orthorhombic Cs3SbO4 (#59) was studied in r2SCAN meta-GGA, where its volume equals 25.5 Å3/atom.